Simulation summary

Calculations on ordered Ga0.75Al0.25P0.625Sb0.375 (R3m) with PBEsol yield an elastic constant C33 of 142.9 GPa, an elastic constant C44 of 33.88 GPa, a Poisson's ratio (Hill average) of 0.257 and a Vickers hardness (empirical estimate) of 5.890 GPa. Calculations on NiCu2Al (P4/mmm) with PBEsol yield a bulk modulus of 170 GPa. Calculations on a neutral vacant arsenic site in SrAs (Immm) (supercell size: 32 atoms) with PBE0 yield a largest spin moment on one atom of 0.028 μB. Calculations on Nb2TiMoC4 (100) (I-4m2) (6.6 Å thin film) with HSE06 yield a density of states within about 0.2 eV of the Fermi level of 0.387 states/eV per atom. With MACE-MPA-0 (machine-learned potential), we obtain for Ba2Sr2IrS6 (R32) a transverse speed of sound in a polycrystal of 1.776 km/s and an elastic Debye temperature of 196.7 K. Calculations on Hf2TaCo4Ge2Si2 (Imm2) with HSE06 yield a calculated band gap of 0.0 eV. Calculations on MgRh4Ge6 (001) (I-42m) (9.0 Å thin film) with PBEsol yield a work function of 4.9 eV. Calculations on BaFeTeO6 (11-20) (P312) (7.6 Å thin film) with HISS yield a net moment of 0.4 μB per atom. Calculations on an iron atom occupying a cobalt lattice site in BaCo2P4 (I4/mmm) (on 1 of 8 sublattice sites) with OFR2 (remark: doubtful: it includes the strain energy of another functional's geometry) yield a substitution energy of 0.2 eV. With PBEsol, we obtain for a (001)-oriented film of MgV5Ru6 (~13 Å slab cut parallel to {110} of the cubic parent structure, with Ni occupying the outermost Ru sites) a mean distance to the nearest neighbour of 2.476 Å, a height between the outermost atoms of 10.44 Å and a distance from a replaced site to the nearest atom of the rest of the film of 2.341 Å. With PBEsol+SOC, we obtain for Co2ZnAl3 (P4/mmm) a net moment of 0.1 μB per atom. Calculations on a neutral Mg interstitial in MgLa5Sc2 (I4mm) (32-atom cell) with PBEsol yield a largest shift of a host atom of 1.291 Å. Calculations on TaV3O10 (P-4m2) with TASK yield a calculated widest gap near the Fermi level of 1.875 eV and a calculated gap between filled and empty levels of 1.875 eV. Calculations on Hf2ZnC (R-3m) with HSE06 yield a density of states within about 0.2 eV of the Fermi level of 0.372 states/eV per atom and a mean Fermi velocity of 5.006 10⁵ m/s. Calculations on Ta4Ti2SnPb (C2) with SevenNet-0 (machine-learned potential) yield a volume of 19 Å³ per atom. Calculations on Ti3S5Te (P31m) with r2SCAN+D3(BJ) yield an energy of formation of -1.4 eV per atom. Calculations on Fr5AuBr4 (100) (I4/mmm) (7.8 Å thin film) with PBEsol yield a surface energy of 0.2 J/m². With r2SCAN, we obtain for Ti substituting for Au in A15 V3Au (Pm-3n) (1 in 8) a lattice constant a of 4.839 Å, a mean distance from the doped site to its 12 nearest neighbours of 2.664 Å and a change in volume per atom of -0.050 %. Calculations on a sulfur atom occupying a tellurium lattice site (site 3 of 3) in Zr5Te6 (P-3m1) (on 1 of 18 sublattice sites) with r2SCAN yield a density of states within about 0.4 eV of the Fermi level of 0.548 states/eV per atom. With r2SCAN, we obtain for Ag12CuIn3 (P4/mmm) a lattice constant a of 4.218 Å and a lattice constant c of 15.94 Å. With r2SCAN, we obtain for a chromium atom occupying a vanadium lattice site in VWTaC3 (P3m1) (on 1 of 4 sublattice sites) (remark: doubtful: the cells may be in different spin or electronic states, so their differences needn't come from the stated change) a lattice constant a of 3.082 Å, a lattice constant c of 7.467 Å, a mean distance from the doped site to its 6 nearest neighbours of 2.133 Å and a change in volume per atom of 0.642 %. Calculations on a zinc atom occupying a nickel lattice site (site 1 of 5) in Fe5Pt4Ni7 (Pmmm) (with 14.3% zinc) with LDA yield a density of states within about 0.4 eV of the Fermi level of 1.037 states/eV per atom, a spin polarisation near the Fermi level of -43.42 %, a net spin moment of the cell of 18.71 μB and a largest spin moment on one atom of 2.834 μB. Calculations on U2N2Te (I4/mmm) with HSE06 (remark: doubtful: it includes the strain energy of another functional's geometry) yield an energy of formation of -1.8 eV per atom. Calculations on NiAgCu2 (I4/mmm) with PET-OMat-S (machine-learned potential) yield a bulk modulus of 140 GPa.